Formula & Space group & Case & Method & Remark & Result & measured \\
\hline
GeSi$_5$C$_5$Sn & P3, No. 143 & Al atom occupying a Si lattice site (Al$_\text{Si}$) (site 1 of 3), 1 in 15 & LDA & doubtful: it includes the strain energy of another functional's geometry & substitution energy 1.1 eV & - \\
β-vanadium(V) oxide & - & Gd atom occupying a vanadium lattice site (Gd$_\text{V}$) (9-fold site), 1 in 8 & r2SCAN+D3(BJ) & - & substitution energy -0.4 eV & - \\
LaFeSi3 & I4mm & (100) surface, 8.3 Å film & r²SCAN & doubtful: the cells may be in different spin or electronic states, so their differences needn't come from the stated change & work function 3.9 eV & - \\
lutetium niobate (LuNbO$_4$) & C2/m, No. 12 & (110) facet, 11.3 Å film & N12 & doubtful: it includes the strain energy of another functional's geometry & surface energy 0.6 J/m2 & - \\
Na$_2$HgF$_4$ & C2/m, No. 12 & - & PBEsol & doubtful & hole mass (harmonic mean over directions) 2.769 m_e & - \\
Sc2RhGa3 & P63/mmc & (10-10) surface, 13.6 Å film & PBEsol & - & surface energy 1.4 J/m2 & - \\
vanadium disilicide (VSi$_2$) & I4/mmm, No. 139 & neutral H interstitial (H$_\text{i}$), 27-atom cell & HSEsol & - & density of states within about 0.4 eV of the Fermi level 0.304 states/eV per atom & - \\
AgIn$_5$ & - & (010)-oriented slab, about 13 Å thick, with Cd for the outermost In & MS0 & doubtful & density of states within about 0.2 eV of the Fermi level 0.406 states/eV per atom & - \\
zinc hexafluorotitanate (ZnTiF$_6$) & Fm$\bar{3}$m, No. 225 & neutral Zn vacancy (V$_\text{Zn}$), 32-atom cell, from the pure elements & LDA & doubtful: it includes the strain energy of another functional's geometry & formation energy 10.2 eV & - \\
Hf$_6$GaBi$_2$ & P$\bar{6}$2m, No. 189 & neutral Hf vacancy (V$_\text{Hf}$) (12-fold site), 27-atom cell, from the pure elements & r2SCAN+SOC & doubtful: it includes the strain energy of another functional's geometry & formation energy 2.1 eV & - \\
Y$_3$CuSnS$_7$ & P6$_3$, No. 173 & Se atom occupying a S lattice site (Se$_\text{S}$) (site 1 of 3), 1 in 14 & r²SCAN & - & lattice constant a 9.786 Å; lattice constant c 6.293 Å; mean distance from the doped site to its nearest neighbour 2.477 Å; change in volume per atom 1.565 % & - \\
Ag2CuIn4 & C2/m & (001) surface, 10.8 Å film & r2SCAN+rVV10+SOC & doubtful & density of states within about 0.2 eV of the Fermi level 0.406 states/eV per atom & - \\
Ni3In & Pm-3m & Mn substituting for Ni, 16.7% Mn & PBEsol & - & density of states within about 0.4 eV of the Fermi level 0.744 states/eV per atom; spin polarisation near the Fermi level -35.11 %; net spin moment of the cell 4.931 μB; largest spin moment on one atom 3.568 μB & - \\
Ti3WSi8 & C222 & - & HSE03+SOC & - & density of states within about 0.4 eV of the Fermi level 0.284 states/eV per atom & - \\
ordered Mg$_{0.4}$Cd$_{0.4}$Zn$_{0.2}$S$_{0.6}$Se$_{0.4}$ & Cm, No. 8 & - & sX-LDA & doubtful: it includes the strain energy of another functional's geometry & energy of mixing from Cd4ZnS3Se2 and Mg4ZnS3Se2 in the Cm structure 1.676 meV/atom & - \\
Sc$_8$As$_3$Se$_4$ & C2/m, No. 12 & - & r2SCAN+SOC & - & density of states within about 0.4 eV of the Fermi level 0.468 states/eV per atom & - \\
TaNb$_2$Mo$_3$ & Amm2, No. 38 & - & r²SCAN & - & lattice constant a 4.588 Å; lattice constant b 3.213 Å; lattice constant c 13.58 Å; density 10.86 g/cm³; mean distance to the nearest neighbour 2.731 Å; shortest distance between two atoms 2.696 Å & - \\
Ni$_3$AsS & Pmc2$_1$, No. 26 & (010) facet, 12.9 Å film & r²SCAN & - & surface energy 0.7 J/m2 & - \\
La5Ag2Sb & I4/mcm & - & r²SCAN & - & lattice constant a 8.601 Å; lattice constant c 13.48 Å & - \\
ordered PbSe$_{0.25}$Te$_{0.75}$ & Pm, No. 6 & - & HSE06 & doubtful & calculated widest gap near the Fermi level 0.577 eV; calculated gap between filled and empty levels 0.577 eV & - \\
AlSnS$_2$ & R$\bar{3}$m, No. 166 & neutral C interstitial (C$_\text{i}$), 28-atom cell, from the pure elements & MACE-MPA-0 (machine-learned potential) & - & formation energy 3.3 eV & - \\
AuAg$_2$ & I4$_1$/amd, No. 141 & neutral Ag-on-Au antisite defect (Ag$_\text{Au}$), 24-atom cell & HSE06 & - & density of states within about 0.4 eV of the Fermi level 0.257 states/eV per atom & - \\
MnFe$_2$Ni & P4mm, No. 99 & Al atom occupying a Ni lattice site (Al$_\text{Ni}$), 1 in 9 & PBEsol & doubtful & density of states within about 0.4 eV of the Fermi level 1.220 states/eV per atom & - \\
zirconium vanadate (ZrV$_2$O$_7$) & Pa$\bar{3}$, No. 205 & Y atom occupying a Zr lattice site (Y$_\text{Zr}$), 1 in 4 & HSE06 & - & calculated widest gap near the Fermi level 3.955 eV; calculated gap between filled and empty levels 0.000 eV; net spin moment of the cell 1 μB; largest spin moment on one atom 0.066 μB & undoped ZrV2O7 (Pa-3): optical gap = 2.05 eV (ceramic, 298 K, UV-vis absorption) \\